First-principles data

With r2SCAN, we obtain for the (11-1) surface plane of Cu2HgSnSeS3 (space group #8) (terminated by a half-occupied layer of Hg over S) a mean surface energy of 0.43 J/m² and a mean tensile surface stress averaged over directions of -0.3 N/m.